compound, space group, functional, refractive index, birefringence, measured
Bi2O2(TeO3), Cm, "r2SCAN, of the electrons alone, at long wavelengths", 2.275, 0.032, "Bi2O2(TeO3) (smirnite, Aem2): refractive index = 2.36 (at 589 nm, middle principal value)"
BiTiSbO6, P-31c, "r2SCAN, of the electrons alone, at long wavelengths", 2.328, 0.070, -
NaLaO2, P4/nmm, "r2SCAN, of the electrons alone", 1.754, 0.050, -
NaBaAlH6, F-43m, "r2SCAN, of the electrons alone, at long wavelengths", 1.906, 0.000, -
Pb3MgNb2O9, P-3m1, "r2SCAN, of the electrons alone, at long wavelengths", 2.460, 0.072, "Pb3MgNb2O9 (cubic perovskite, Pm-3m): refractive index = 2.56 (at 633 nm, 298 K)"
Rb2Sr2W3O12, C2, "r2SCAN, of the electrons alone, at long wavelengths", 1.538, 0.022, -
Sr2PdTiO6, P63/mmc, "r2SCAN, of the electrons alone, at long wavelengths", 2.481, 0.215, -
cotunnite HfO2, -, "r2SCAN, of the electrons alone, at long wavelengths", 2.306, 0.029, "HfO2 (phase not stated): refractive index = 2.08 (at 600 nm, 298 K)"
SrMgZn4P4, P21/m, "r2SCAN, of the electrons alone, at long wavelengths", 3.206, 0.064, -
Pb5Re2O12, P-1, "r2SCAN, of the electrons alone, at long wavelengths", 2.107, 0.087, -
ZnBe3Te4, P-4m2, "r2SCAN, of the electrons alone", 2.668, 0.011, -
K2Na(SCN)3, R3c, "r2SCAN, of the electrons alone, at long wavelengths", 1.579, 0.153, -
Rb2ScReO6, Fm-3m, "r2SCAN, of the electrons alone, at long wavelengths", 2.268, 0.000, -
K2TlAlTe4, I-42m, "PBEsol, of the electrons alone", 2.999, 0.590, -
BiO(IO3), Pca21, "r2SCAN, of the electrons alone, at long wavelengths", 2.311, 0.124, -
K3LuV2O8, P-3m1, "r2SCAN, of the electrons alone, at long wavelengths", 1.796, 0.016, -
ThZnPN, P4/nmm, "r2SCAN, of the electrons alone, at long wavelengths", 3.237, 0.268, -
Na2LiF3, C2/m, "PBEsol, of the electrons alone", 1.397, 0.000, -
ZrO2, Pca21, "r2SCAN, of the electrons alone, at long wavelengths", 2.245, 0.068, "ZrO2 (baddeleyite, P21/c): size of the birefringence = 0.07 (single crystal, at 589 nm); ZrO2 (phase not stated): refractive index = 2.19 (average index)"
ThAg2As2, P-3m1, "r2SCAN, of the electrons alone, at long wavelengths", 3.923, 0.192, -
KCu3S2, C2/m, "r2SCAN, of the electrons alone, at long wavelengths", 2.680, 0.574, -
ilmenite AgSbO3, -, "r2SCAN, of the electrons alone", 2.101, 0.042, -
Cs2NaLuF6, Fm-3m, "r2SCAN, of the electrons alone, at long wavelengths", 1.499, 0.000, -
GaS, C2/m, "r2SCAN, of the electrons alone", 2.505, 0.459, GaS (P63/mmc): refractive index = 2.715 (at 633 nm)